## reaction Ru(EtCp)2(g) + 28 O3(g) → Ru(s) + 14 CO2(g) + 9 H2(g) + 28 O2(g)
ωB97M(2) with measured sublimation enthalpies results
remark: the same calculation in ωB97M-V missed its lab check
reaction enthalpy at 298 K: -108.57 eV

## reaction 2 CoCp(CO)2(g) + 9 AlH3(N(CH3)3)(g) → Co2Al9(s) + 2 CpH(g) + 9 N(CH3)3(g) + 4 CO(g) + 25/2 H2(g)
ωB97M(2) with measured sublimation enthalpies and rev-vdW-DF2's formation energy of the solid results
remark: the same calculation in ωB97M-V missed its lab check
reaction enthalpy at 298 K: 3.82 eV

## reaction MoO2Br2(g) + 5/2 Si2H6(g) → MoSi2(s) + SiBr2(g) + 2 SiO(g) + 15/2 H2(g)
ωB97M(2) with measured sublimation enthalpies and rev-vdW-DF2's formation energy of the solid results
remark: the same calculation in ωB97M-V missed its lab check
reaction enthalpy at 298 K: 0.11 eV

## reaction CoCp2(g) + 13/4 Al(C2H5)3(g) → CoAl(s) + 9/4 Al(C2H5)2Cp(g) + 11/8 C2H4(g) + 13/4 C2H6(g)
ωB97M(2) with measured sublimation enthalpies and rev-vdW-DF2's formation energy of the solid results
remark: the same calculation in ωB97M-V missed its lab check
reaction enthalpy at 298 K: -1.59 eV

## Rh(s) growth from the gas-phase reactants Rh(CH2CHCH2)3 + 18 H2O with 9 CO2 and 51/2 H2 as gaseous by-products
CCSD(T) with measured sublimation enthalpies results
reaction enthalpy at 298 K: 6.43 eV

## MoF5(g) + 5/2 HCHO(g) → Mo(s) + 5/2 CO(g) + 5 HF(g)
CCSD(T) with measured sublimation enthalpies results
reaction enthalpy at 298 K: -1.15 eV

## reaction 2 Ta(CH3O)5(g) + 11 [Al(CH3)2Cl]2(g) → Ta2Al(s) + 10 Al(CH3O)(CH3)2(g) + 11 Al(CH3)Cl2(g) + 13 CH3(g)
CCSD(T) with measured sublimation enthalpies and rev-vdW-DF2's formation energy of the solid results
reaction enthalpy at 298 K: 36.38 eV

## reaction Ti(C6H6)2(g) + Al(C2H5)3(g) → TiAl(s) + 3/2 C6H6(g) + 9/2 C2H4(g)
ωB97M-V with measured sublimation enthalpies and rev-vdW-DF2's formation energy of the solid results
remark: this method missed its lab check
reaction enthalpy at 298 K: 1.26 eV

## the reaction 2 RuCl4(g) + 17 SiH2Cl2(g) → Ru2Si3(s) + 14 SiHCl3(g) + 10 H2(g)
ωB97M(2) with measured sublimation enthalpies and rev-vdW-DF2's formation energy of the solid results
remark: the same calculation in ωB97M-V missed its lab check
reaction enthalpy at 298 K: -15.63 eV

## reaction Ir(CH2CHCH2)(CO)3(g) → Ir(s) + 1/2 CH3CHCH2(g) + 1/2 CH2CCH2(g) + 3 CO(g)
CCSD(T) with measured sublimation enthalpies results
reaction enthalpy at 298 K: 1.65 eV

## the reaction Ti(N(CH3)2)3Cp(g) + 3 Al(C2H5)3(g) → Al3Ti(s) + 3 CH3NCH2(g) + 23/2 C2H4(g) + 7/2 H2(g)
ωB97M(2) with measured sublimation enthalpies and rev-vdW-DF2's formation energy of the solid results
remark: the same calculation in ωB97M-V missed its lab check
reaction enthalpy at 298 K: 11.32 eV

## the reaction TiF4(g) + 12 SiH2Cl2(g) → TiSi2(s) + 8 SiHCl3(g) + 2 SiF2(g) + 8 H2(g)
ωB97M-V with measured sublimation enthalpies and rev-vdW-DF2's formation energy of the solid results
remark: this method missed its lab check
reaction enthalpy at 298 K: 0.14 eV

## the reaction IrCl(CO)3(g) + SiHCl3(g) + 3/2 H2(g) → IrSi(s) + 3 CO(g) + 4 HCl(g)
ωB97M-V with measured sublimation enthalpies and rev-vdW-DF2's formation energy of the solid results
remark: this method missed its lab check
reaction enthalpy at 298 K: 2.01 eV

## reaction Ni(EtCp)2(g) + 6 Al(CH3)2Cl(g) → NiAl3(s) + 3 Al(CH3)Cl2(g) + 23/7 cyclo[C(CHCH3)CHCHCHCH](g) + 131/14 H2(g)
ωB97M-V with measured sublimation enthalpies and rev-vdW-DF2's formation energy of the solid results
remark: this method missed its lab check
reaction enthalpy at 298 K: 5.39 eV

## the reaction NiCp(NO)(g) + 2 SiH3CH3(g) → NiSi2(s) + CpH(g) + HCHO(g) + 3/2 H2(g) + CH3(g) + NH3(g)
ωB97M-V with measured sublimation enthalpies and rev-vdW-DF2's formation energy of the solid results
remark: this method missed its lab check
reaction enthalpy at 298 K: -1.78 eV

## reaction Ni(Me-amd)2(g) + 2 AlH(CH3)2(g) → Ni(s) + 2 Al(Me-amd)(CH3)2(g) + H2(g), Me-amd: N,N'-dimethylacetamidinate
CCSD(T) with measured sublimation enthalpies results
reaction enthalpy at 298 K: -4.60 eV

## reaction 5 Ta(CH3)3Cl2(g) + 32 SiHCl3(g) → Ta5Si3(s) + 15 SiCl3CH3(g) + 14 SiCl4(g) + 27/2 H2(g) + 5 HCl(g)
ωB97M(2) with measured sublimation enthalpies and rev-vdW-DF2's formation energy of the solid results
remark: the same calculation in ωB97M-V missed its lab check
reaction enthalpy at 298 K: -13.21 eV

## reaction IrCp(CO)2(g) + 4 AlH(CH3)2(g) → IrAl(s) + AlCp(g) + 2 Al(CH3)3(g) + 2 CO(g) + H2(g) + 2 CH4(g)
ωB97M-V with measured sublimation enthalpies and rev-vdW-DF2's formation energy of the solid results
remark: this method missed its lab check
reaction enthalpy at 298 K: -3.31 eV

## reaction 13 Al(CH3CH(CH2)CH3)3(g) + 3 TiBr4(g) → Ti3Al(s) + 12 Al(CH3CH(CH2)CH3)2Br(g) + 15/2 CH3CH(CH3)CH3(g) + 15/2 CH3C(CH2)CH3(g)
CCSD(T) with measured sublimation enthalpies and rev-vdW-DF2's formation energy of the solid results
reaction enthalpy at 298 K: -2.72 eV

## reaction 5 Ni(acac)2(g) + 13 Al(C2H5)3(g) → Ni5Al3(s) + 10 Al(C2H5)2(acac)(g) + 19 C2H4(g) + 19/2 H2(g), acac: acetylacetonate
CCSD(T) with measured sublimation enthalpies and rev-vdW-DF2's formation energy of the solid results
reaction enthalpy at 298 K: -12.79 eV

## reaction W((CH3)3CN)2(N(CH3)2)2(g) + 5 SiH2I2(g) → WSi2(s) + 2 CH3C(CH2)CH3(g) + 2 CH3NCH2(g) + 3 SiI2(g) + 2 H2(g) + 2 NH3(g) + 4 HI(g)
ωB97M(2) with measured sublimation enthalpies and rev-vdW-DF2's formation energy of the solid results
remark: the same calculation in ωB97M-V missed its lab check
reaction enthalpy at 298 K: 8.43 eV

## the reaction 2 RuCl4(g) + 7 [Al(CH3)2Cl]2(g) → Ru2Al3(s) + 11 Al(CH3)Cl2(g) + 17 CH3(g)
ωB97M-V with measured sublimation enthalpies and rev-vdW-DF2's formation energy of the solid results
remark: this method missed its lab check
reaction enthalpy at 298 K: 22.23 eV

## the reaction Ru(chd)(CO)3(g) + 6 Al(CH3)3(g) → RuAl6(s) + chd(g) + 3 CO(g) + 18 CH3(g), chd: 1,3-cyclohexadiene
ωB97M(2) with measured sublimation enthalpies and rev-vdW-DF2's formation energy of the solid results
remark: the same calculation in ωB97M-V missed its lab check
reaction enthalpy at 298 K: 31.78 eV

## reaction RuCp2(g) + 1/2 Si2H6(g) → RuSi(s) + 2 CpH(g) + 1/2 H2(g)
ωB97M(2) with measured sublimation enthalpies and rev-vdW-DF2's formation energy of the solid results
remark: the same calculation in ωB97M-V missed its lab check
reaction enthalpy at 298 K: -0.62 eV

## reaction TaCp(CO)4(g) + 3/2 [AlCl3]2(g) + 5 H2(g) → Al3Ta(s) + CpH(g) + 4 CO(g) + 9 HCl(g)
CCSD(T) with measured sublimation enthalpies and rev-vdW-DF2's formation energy of the solid results
reaction enthalpy at 298 K: 12.51 eV